monoclinic niobium sulfide (Nb2S) (C2/m), (001) facet / RPBE (remark: on (001), next to Nb) / RPBE energy barrier for dissociative chemisorption of H2(g) 0.34 eV / dissociation barrier of adsorbed H2 (RPBE) 0.49 eV / RPBE transition-state energy for H2 dissociation 0.34 eV / dissociative chemisorption energy of H2 with fragments on neighbouring sites at the RPBE level 0.22 eV
tetragonal yttrium nickel boride (YNiB4) (I4/mmm), (111) facet / RPBE (remark: on (111), nearest to Ni) / RPBE energy barrier for dissociative chemisorption of H2(g) 0.28 eV
monoclinic copper pyroarsenate(110) surface (C2/m) / RPBE (remark: on (110), next to Cu and O) / RPBE energy barrier for dissociative chemisorption of H2(g) 0.66 eV / RPBE transition-state energy for H2 dissociation 0.66 eV / dissociative chemisorption energy of H2 with fragments on neighbouring sites at the RPBE level 0.17 eV
Bi2CuO4 (P4/ncc), (001) surface / RPBE (remark: on (001), next to Cu and O) / RPBE energy barrier for dissociative chemisorption of H2(g) 0.958 eV / RPBE transition-state energy for H2 dissociation 0.96 eV / dissociative chemisorption energy of H2 with fragments on neighbouring sites at the RPBE level 0.43 eV
tetragonal magnesium hafnium nitride (MgHf4N5) (I4/m), (001) facet / RPBE (remark: on (001), next to Hf and N) / RPBE energy barrier for dissociative chemisorption of H2(g) 0.75 eV / RPBE transition-state energy for H2 dissociation 0.75 eV / dissociative chemisorption energy of H2 with fragments on neighbouring sites at the RPBE level 0.56 eV
tetragonal Ca-Pt-Zn compound CaPt2Zn4(100) surface (P4_2/mnm) / RPBE (remark: on (100), next to Pt) / RPBE energy barrier for dissociative chemisorption of H2(g) 0.56 eV / RPBE transition-state energy for H2 dissociation 0.56 eV / dissociative chemisorption energy of H2 with fragments on neighbouring sites at the RPBE level 0.17 eV
monoclinic Ag2HgSnSe3S(010) surface (Cm) / RPBE (remark: on (010), next to Hg and Se) / RPBE energy barrier for dissociative chemisorption of H2(g) 1.145 eV / RPBE transition-state energy for H2 dissociation 1.14 eV / dissociative chemisorption energy of H2 with fragments on neighbouring sites at the RPBE level 0.75 eV
tetragonal erbium palladium silicide (ErPd2Si2) (I4/mmm), (112) facet / RPBE (remark: on (112), next to Pd) / RPBE energy barrier for dissociative chemisorption of H2(g) 0.51 eV / RPBE transition-state energy for H2 dissociation 0.51 eV
Y2Cu3Si (Pmm2), (102) surface / RPBE (remark: on the Cu side of (102), next to Y) / RPBE energy barrier for dissociative chemisorption of H2(g) 0.144 eV / RPBE transition-state energy for H2 dissociation 0.14 eV
L12 FePd3(111) surface / RPBE (remark: on (111), next to Pd) / RPBE energy barrier for dissociative chemisorption of H2(g) 0.31 eV / RPBE transition-state energy for H2 dissociation 0.31 eV / dissociative chemisorption energy of H2 with fragments on neighbouring sites at the RPBE level -0.52 eV
orthorhombic Y-Pd-Ag compound YPdAg(130) surface (Cmcm) / RPBE (remark: on (130), next to Y) / RPBE energy barrier for dissociative chemisorption of H2(g) 0.15 eV / RPBE transition-state energy for H2 dissociation 0.15 eV
monoclinic cobalt tin arsenide (Co2SnAs) (P2_1/c), (010) facet / RPBE (remark: on (010), nearest to Co) / RPBE energy barrier for dissociative chemisorption of H2(g) 0.198 eV
tetragonal lanthanum rhodium germanide (LaRh2Ge2) (I4/mmm), (001) facet / RPBE (remark: on (001), next to Ge and La) / RPBE energy barrier for dissociative chemisorption of H2(g) 0.87 eV / RPBE transition-state energy for H2 dissociation 0.87 eV / dissociative chemisorption energy of H2 with fragments on neighbouring sites at the RPBE level 0.84 eV
TaNbSe (P4/nmm), (001) surface / RPBE (remark: on (001), next to Nb and Se) / RPBE energy barrier for dissociative chemisorption of H2(g) 2.39 eV / RPBE transition-state energy for H2 dissociation 2.39 eV / dissociative chemisorption energy of H2 with fragments on neighbouring sites at the RPBE level 2.07 eV
CrB-type SrSi (Cmcm), (010) surface / RPBE (remark: on (010), next to Si and Sr) / RPBE energy barrier for dissociative chemisorption of H2(g) 0.38 eV / RPBE transition-state energy for H2 dissociation 0.38 eV / dissociative chemisorption energy of H2 with fragments on neighbouring sites at the RPBE level 0.03 eV
hexagonal manganese germanide (Mn5Ge3) (P6_3/mcm), (0001) facet / RPBE (remark: on (0001), next to Mn) / RPBE energy barrier for dissociative chemisorption of H2(g) 0.052 eV / dissociation barrier of adsorbed H2 (RPBE) 0.32 eV / RPBE transition-state energy for H2 dissociation 0.05 eV / dissociative chemisorption energy of H2 with fragments on neighbouring sites at the RPBE level -0.05 eV